When an O atom (bonded to 2 In, 1 Ga and 1 Zn; 3.85 Å from the defect) at an O vacancy holding one H (charge -1; as H on metal; the missing O was bonded to 2 Ga and 1 Zn; nearest metals Zn at 1.4 Å, Ga at 1.4 Å, Ga at 2.0 Å, Zn at 3.4 Å and Zn at 3.7 Å) in a-InGaZnO4 model prepared by cooling at 3 K/ps is calculated with HSE06 on r²SCAN geometries (remark: such values missed their lab check; a learned potential made the glass; it may ionize in a larger cell; metals trap two of the electrons, and in HSE06 such forms are almost never as stable as charge +1), the C_Q (e²qQ/h) of ¹⁷O is 1.93 MHz.